First-principles data

Within rSCAN, Tl₂LiMnH₆ in P3̄m1 is found to have a largest spin moment on one atom of 2.059 μB.
Na₂MgCl₂Br₂ in Cmmm was studied in hybrid DFT (HSE06), where its volume equals 26.2 Å³/atom.
A film, in (001) orientation, of Ca₃Mg₂In₂ (approximately 10 Å thick, indexed in the ordered unit cell, with Li on the outermost Ca sites) was studied in HSEsol, where its density of states within about 0.2 eV of the Fermi level equals 0.542 states/eV per atom.
Within DFT-PBEsol, the (101̄0) surface of Sc₃Pd₂Zn₃ in P6̄2m (6.0 Å slab) (remark: doubtful) is found to have a density of states within about 0.2 eV of the Fermi level of 0.939 states/eV per atom.
Within DFT (LDA), CaSnZn2O4 in Pmm2 (remark: doubtful: it relaxed to a cell whose proportions differ from the given one's by over 8%) is found to have an energy of formation of -1.95 eV/atom.
12R-Ba₄ZrRu₃O₁₂ was studied in DFT (r2SCAN), where its volume equals 14.0 Å³/atom.
Within DFT-PBEsol, the (110) surface of MoRu₂Ni₂ in I4mm (7.4 Å slab) is found to have a density of states within about 0.2 eV of the Fermi level of 1.465 states/eV per atom.
Hf substituting for Nb (site 3 of 3) in Ti2Nb4N3 in Cm (1 in 12) was studied in hybrid DFT (HSE06), where its density of states within about 0.4 eV of the Fermi level equals 0.295 states/eV per atom.
Within PET-OMat-S (machine-learned potential), a Zr_Ti center (14-fold site) in Ti₂Sn in P6₃/mmc (1 in every 24 substituted) is found to have a substitution energy of -0.25 eV.
An Ag_Cu center in Nb₅Cu₄Si₄ in I4/m (1 in every 12 substituted) was studied in DFT (r2SCAN), where its density of states within about 0.4 eV of the Fermi level equals 0.320 states/eV per atom.
Within PBEsol+DMFT, Ir3Ni3GeSi5 in Pmm2 is found to have a calculated band gap of 0.00 eV.
Within DFT (r2SCAN), a Co_Ni center in NiZrGeAs in P4/nmm (1 in every 8 substituted) is found to have a lattice constant a of 3.725 Å, a lattice constant c of 9.282 Å, a mean distance from the doped site to its 8 nearest neighbours of 2.507 Å and a change in volume per atom of 0.008 %.
Ge substituting for Ga in Ga2S3 in I41md (25% Ge) was studied in hybrid DFT (HSE06), where its calculated widest gap near the Fermi level equals 1.347 eV and its calculated gap between filled and empty levels equals 0.000 eV. Experimentally, undoped Ga2S3 (Cc) has a band gap of 3.2 eV.
Within hybrid DFT (HSE06), the (010) surface of La₂ZnSi in P2₁/m (10.3 Å slab) is found to have a density of states within about 0.2 eV of the Fermi level of 0.724 states/eV per atom.
Sn₂SiN₄ in Imma was studied in hybrid DFT (HSE06), where its hole mass (harmonic mean over directions) equals 0.906 m_e and its energy of mixing from Si3N4 and Sn3N4 in the Fd-3m structure equals 135.4 meV/atom.
Within r²SCAN+rVV10, a vanadium-for-gallium substitution (site 2 of 2) in γ-GaSe in R3m (V doping level: 25%) (remark: doubtful: the moment doesn't fit the electron count, so bands are partly filled on this k-mesh) is found to have a net spin moment of the cell of 2.49 μB and a largest spin moment on one atom of 2.211 μB.